Calculated properties

| crystal | space group | theory | remark | formation enthalpy [eV per atom] |
|---|---|---|---|---|
| MnCaAs | P4/nmm | HSE06+D3(BJ) | doubtful: it includes the strain energy of another functional's geometry | -0.78 |
| ordered Hf0.5Ti0.5S3 | Pm | LDA | doubtful: it includes the strain energy of another functional's geometry | -1.27 |
| Co4RhZr | F-43m | LDA | doubtful: it includes the strain energy of another functional's geometry | -0.24 |
| MgZn2Se3 | P-4m2 | PBEsol | - | -0.84 |
| CaScCu2Pb2 | P-3m1 | HSE06 | - | -0.40 |
| Ga2Zn2Ba2Sr | R-3m | r2SCAN | - | -0.37 |
| InZr7 | Fm-3m | PET-MAD-S 1.6 (machine-learned potential) | - | -0.09 |
| ordered Sn0.1Ge0.3Si0.6 | I-4m2 | r2SCAN | - | 0.07 |
| Pb2Ge2SeTe3 | R-3m | LDA | - | -0.22 |
| CaBaPH | P6_3mc | PBEsol | - | -0.91 |
| In2GaB2As5 | Cm | AM05 | doubtful: it includes the strain energy of another functional's geometry | 0.06 |
| Y4CdSe7 | Cm | PET-OMat-S (machine-learned potential) | - | -1.63 |
| Sn2Al3RuSc3 | P-62m | PBEsol | - | -0.66 |
| Ni2GaZn | P63/mmc | SCAN | doubtful: it includes the strain energy of another functional's geometry | -0.22 |
| Ni2As | Fm-3m | r2SCAN | - | -0.21 |
| nickel carbodiimide | P-6m2 | r2SCAN | - | 0.03 |